First-principles data

formula  symmetry  case  theory  remark  result
amorphous Si3N4 with 4.3 NH2 and 4.3 NH per nm²  -  reaction [C2H3O2]* + HfCp2Cl2 → Cl* + [C2H3O2]Hf(C5H5)2Cl (HfCp2Cl2 = dichlorobis(cyclopentadienyl)hafnium) at a full inhibitor layer of acetic acid (bound by AcOH + NH2* → C2H3O2* + NH3; 4.3 per nm²), 1.16 nm² cell, gas at 10 Pa  transition-state theory on rev-vdW-DF2//r2SCAN+rVV10  not checked against measurements; from a constrained structure, not a true saddle; its edge-sharing tetrahedra may be unusually reactive; one patch of a glass that a learned potential made; the slab has a lower form; with estimated vibrations  base-10 logarithm of the per-site net rate in s⁻¹ at 150 °C, assuming no competing reactions -22.8; base-10 logarithm of the per-site net rate in s⁻¹ at 250 °C, assuming no competing reactions -18.9; base-10 logarithm of the per-site net rate in s⁻¹ at 350 °C, assuming no competing reactions -16.3
adsorbed CH<sub>3</sub>CH<sub>2</sub>CH<sub>2</sub>CH<sub>2</sub> on Si-terminated CoSi<sub>2</sub>(111)  -  -  rev-vdW-DF2  this method missed its lab check  formation energy referenced to gas-phase CH<sub>4</sub> and H<sub>2</sub> 1.90 eV
amorphous InGaZnO_x (In/Ga/Zn molar ratio 2/2/1)  -  O atom (bonded to 2 In and 2 Ga at 1.85 to 2.57 Å), pristine structure from quench run 7  LAK on r2SCAN geometries  such values missed their lab check; a learned potential made the glass  ¹⁷O quadrupole coupling constant (C_Q) -4.09 MHz
isolated neutral Se–Y atom pair  -  lowest state found, E(AB) − E(A) − E(B)  scalar-relativistic MP2  not checked against measurements; less sure, as one determinant describes the pair poorly  interaction energy at a separation of 0.5 Å 2113.7 eV; interaction energy at a separation of 1.3 Å 50.12 eV
gas-phase oxidative addition of Si<sub>2</sub>H<sub>6</sub> to W(CO)<sub>5</sub> to form W(SiH<sub>3</sub>)<sub>2</sub>(CO)<sub>5</sub>  -  -  ωB97X-D3(BJ)  -  Hirshfeld charge q_W in reactant 1 0.13 e; bond length r(Si–Si) for the reacting bond of reactant 2 2.33 Å; Mayer bond order of the reactive silicon–silicon bond in reactant 2 0.95; second reactant's Hirshfeld charge on the reaction-site silicon atom 0.2 e
hydrolytic Si–N scission by liquid H2O in a Si(OH)<sub>3</sub>-NH<sub>2</sub> cluster representing silicon nitride  -  +6 explicit H2O, pure H2O, associative  r2SCAN-D4/SMD//B3LYP-D4  this method missed its lab check; the change with temperature is unreliable; ωB97M-V's Si-N barriers are far below those from measured etch rates  log10(k<sub>Eyring</sub>/s⁻¹) per bond at 80 °C in pure water 7.2; log10(k<sub>Eyring</sub>/s⁻¹) per bond at 160 °C in pure water 6.4
Zr-substituted rutile TiO<sub>2</sub> (1 Zr_Ti per 8-f.u. cell)  -  (110) film at +2% biaxial strain, space group Cm, the ideal rutile cell's axes a ≤ b  LDA  not checked against measurements; for one orientation of the dopants; its symmetry isn't settled  length of lattice vector a 4.611 Å; lattice constant b 4.611 Å; lattice parameter c 3.019 Å; volume per f.u. 32.07 Å³; max(abs(α − 90°), abs(β − 90°), abs(γ − 90°)) 2.3 degrees
gas-phase reaction [NbCl5]2 → 2 NbCl5  -  -  ωB97M(2)//PBE0-D3(BJ)  not checked against measurements  dissociation enthalpy (T = 298 K) 68.3 kJ mol⁻¹
one N atom replacing one O atom in a-InGaZnO<sub>4</sub> at a reduced density of 5.53 g/cm³  -  site-averaged  HSE06  a learned potential made the glass; not checked against measurements, and a related check on crystals missed; the sites that gave a value needn't be typical  O vacancy filling energy relative to ½N<sub>2</sub> (q = 0 empty, q = -1 filled, E<sub>F</sub> at the CBM, negative if exothermic) 0.54 eV; O vacancy filling energy relative to ½N<sub>2</sub> (q = +2 empty, q = -1 filled, E<sub>F</sub> at the CBM, negative if exothermic) 0.16 eV
Cu  Fm-3m, #225  stretched equally in all directions within (100), thickness unconstrained  r2SCAN  -  average in-plane true stress at 0.8% biaxial strain 1.02 GPa; average in-plane true stress at 2% biaxial strain 2.19 GPa; average in-plane true stress at 4% biaxial strain 3.31 GPa; average in-plane true stress at 5% biaxial strain 3.48 GPa; average in-plane true stress at 6% biaxial strain 3.40 GPa; average in-plane true stress at 8% biaxial strain 2.58 GPa
organosilicate glass (SiCOH) with two methyl groups to three Si (modelled as Si27C18O45H54)  -  one NO molecule, at one cell's bottleneck, centred 1.74 Å from the nearest atom of the undisturbed glass, closest contact O to H 2.51 Å  transition-state theory on r2SCAN+rVV10  not checked against measurements; the glass is a bond-switching model; the search can miss sites where the gas takes an electron or reacts; what the saddle joins is unconfirmed; the top is approximate, as no saddle converged; uncertain by an order of magnitude or more; a real film may be far more permeable  log₁₀[P/(mol m⁻¹ s⁻¹ Pa⁻¹)] (that cell, dilute gas, 25 °C) -13.3; log₁₀[P/(mol m⁻¹ s⁻¹ Pa⁻¹)] (that cell, dilute gas, 200 °C) -13.6; log₁₀[P/(mol m⁻¹ s⁻¹ Pa⁻¹)] (that cell, dilute gas, 400 °C) -13.7
H<sub>2</sub>* dissociation to 2 H* on Rh(111) pre-covered with 13.9 H atoms/nm²  -  1.01 nm² of surface per periodic cell  harmonic transition-state theory on r2SCAN+rVV10//rev-vdW-DF2  the same calculation in rev-vdW-DF2 missed its lab check on clean surfaces' barriers; the saddle is mainly another motion than the bond's breaking; the slab's lower magnetic state isn't used  log10 k<sub>fwd</sub> (s⁻¹) at 200 °C 12.7; log10 k<sub>fwd</sub> (s⁻¹) at 300 °C 12.7; log10 k<sub>fwd</sub> (s⁻¹) at 400 °C 12.7; 300 °C reverse rate constant per site at unit coverages, log10(k/s⁻¹) 6.5; log10 of the unblocked reaction probability per gas-surface encounter at 300 °C (no blocking by the layer) 0.0
Si  Fd-3m, #227  relaxed (111)[11-2] shear, constant hydrostatic P = 8 GPa, stress and strain measured from the pressurized state  HSE06 on r2SCAN geometries  not checked against measurements; a rough estimate, from a coarse k-mesh  ideal shear strength (estimated at the r2SCAN peak strain) 8.55 GPa
gas-phase dissociative electron attachment e⁻ + YMe3 → YMe2⁻ + CH3  -  -  CCSD(T)//ωB97X-D3(BJ)  not checked against measurements  thermochemical onset at 0 K 1.69 eV
near-interface Si dangling bond with three O neighbours in SiO<sub>2</sub>/Si(001) (model 3)  -  within non-crystalline SiO<sub>2</sub>, 3.6 Å from interface no. 2  r2SCAN  one site in one model; a lower electronic state wasn't relaxed; the same calculation in HSE06 missed its lab check  U_eff = E(q+1) + E(q−1) − 2E(q) at q = 0 1.73 eV
gaseous Ni(CO)3  -  name: tricarbonylnickel  CCSD(T)//ωB97X-D3(BJ)  not checked against measurements  EA_v 0.83 eV; AEA 1.07 eV; anion VDE 1.10 eV